## SrSnO3 (R-3c), (11-20) surface, 8.6 Å film
PET-OMat-S+D3(BJ) (machine-learned potential) results
γ_surf: 1.35 J m-2

## Ca1 Mg1 Sc2 Zn4 (R-3m), (10-10) facet, 6.8 Å slab
r2SCAN+rVV10 results
density of states within about 0.2 eV of the Fermi energy: 0.610 states/eV per atom

## BaCaRu3O10 (Cm)
DFT (r2SCAN) results
remark: doubtful: the cell and its end members may not have kept one structure
energy of mixing ΔE_mix (reference states: Ba₂Ru₃O₁₀ and Ca₂Ru₃O₁₀, both in space group C2/m): -10.40 meV/atom

## Al1 Ni2 Ti2 (P4/mbm), (100) facet, 10.1 Å slab
HSE12s results
density of states within about 0.2 eV of the Fermi energy: 0.665 states/eV per atom

## Ge1 Mn1 Zr1 (I4/mmm), (100) facet, 11.3 Å slab
r2SCAN+rVV10 results
γ_surf: 2.21 J m-2

## Pt2 Si1 (P31m)
HSE12s results
density of states within about 0.4 eV of the Fermi energy: 0.139 states/eV per atom

## Nb2 Ta2 Ti1 (C2/m), (110) facet, 13.0 Å slab
r2SCAN+SOC results
electron work function: 3.99 eV

## Ge1 Ni1 (P4/nmm), (001) facet, 4.8 Å slab
DFT (PBEsol) results
γ_surf: 1.15 J m-2

## PtCu2 (I41/amd), (001) surface, 16.7 Å film
DFT (r2SCAN) results
γ_surf: 1.88 J m-2

## clinopyroxene NaScGe₂O₆
hybrid DFT (HSE06) results
calculated lowest direct band-gap energy E_dir: 5.686 eV

## D03-ordered Fe₃Al, Sc at the Al position, substituted fraction x = 1/8
mBEEF results
remark: doubtful: it includes the strain energy of another functional's geometry
substitutional energy: 1.19 eV

## Co3 Ni3 Si6 Zr1 (Cmm2)
LAK results
density of states within about 0.4 eV of the Fermi energy: 0.438 states/eV per atom
spin polarisation in the vicinity of the Fermi level: -7.00 %
highest spin magnetic moment among all atomic sites: 1.174 Bohr magnetons

## Al1 Cu2 Ga1 O4 (Pmma), neutral antisite Cu on the Ga sublattice, supercell size: 32 atoms, reference: pure elements
DFT (PBEsol) results
E_form: 3.40 eV

## Ag1 In1 Se2 (Pna2₁)
rMS-RPBEl results
remark: doubtful: it includes the strain energy of another functional's geometry
E_form: -0.34 eV atom⁻¹
lab value: Ag1 In1 Se2 (I-42d): formation enthalpy -241.8 kJ/mol

## Ca3 Ge5 P6 Sn1 (Cm)
rev-vdW-DF2 results
mean atomic volume: 21.5 Å^3/atom

## Hg2Mg3SSe4 (Cm)
DFT (PBEsol) results
remark: doubtful: the gap is so narrow that the bands may be crossed or inverted
calculated band gap E_g: 0.14 eV

## As1 Na4 P1 Rb2 (Pmm2)
DFT (r2SCAN) results
bulk modulus B: 16 GPa

## Pd1 Ti5 (P4/mmm), (110) facet, 6.1 Å slab
DFT (r2SCAN) results
electron work function: 3.94 eV

## S1 Se1 Sn1 Zn1 (P3m1), freestanding sheet, thickness of 2 layers
rVV10 results
remark: doubtful
electron affinity χ: 4.17 eV

## Ge2 Sb1 Se2 Te1 (Pm)
MACE-MPA-0 (machine-learned potential) results
remark: doubtful: it includes the strain energy of another functional's geometry
energy of mixing ΔE_mix (reference states: Ge₂SbSe₃ and Ge₂SbTe₃, both in space group P21/m): 5.070 meV/atom

## Cu3 In1 (P6₃/mmc), (0001) facet, 8.6 Å slab
DFT (PBEsol) results
electron work function: 4.65 eV

## Cu1 S2 Y1 (Pnma), (100) facet, 13.3 Å slab
hybrid DFT (HSE06) results
calculated lowest direct band-gap energy E_dir: 2.923 eV

## Zr2AlC (Cmcm)
HSE12s results
calculated band gap E_g: 0.00 eV

## Br6 Cd1 Mn2, S at the Br position in a sheet, substituted fraction x = 1/24
MACE-MPA-0 (machine-learned potential) results
substitutional energy: 0.87 eV

## Co2 Pd1 Ti2 (P4/mbm), (101) facet, 5.3 Å slab
DFT (PBEsol) results
γ_surf: 2.33 J m-2

## CaIn3Bi2 (C2/c), (001) surface, 4.5 Å film
DFT (r2SCAN) results
remark: doubtful
electron work function: 4.28 eV

## LaPdGaAl (R3m), (11-20) surface, 4.2 Å film
DFT (r2SCAN) results
γ_surf: 1.27 J m-2

## Te4 Ti5 (I4/m), Li at the Ti position (7-fold site), substituted fraction x = 1/15
hybrid DFT (HSE06) results
density of states within about 0.4 eV of the Fermi energy: 0.569 states/eV per atom

## Ta2NbC3 (P-3m1), neutral C vacancy (site 3 of 3), 48-atom cell, from the pure elements
DFT (r2SCAN) results
remark: doubtful
E_form: 0.72 eV

## La7 Sr1 (Immm), (100) facet, 9.2 Å slab
DFT (r2SCAN) results
electron work function: 2.75 eV

## MnRhTe (F-43m), (110) surface, 10.7 Å film
DFT (PBEsol) results
average nearest-neighbor distance: 2.559 angstrom
film thickness t from the outermost nuclear positions: 8.871 angstrom
min. internuclear distance: 2.442 angstrom

## Ag5Se (P-62m), neutral Ag vacancy (next to 10 Ag and 2 Se), 36-atom cell
DFT (LDA) results
density of states within about 0.4 eV of the Fermi energy: 0.207 states/eV per atom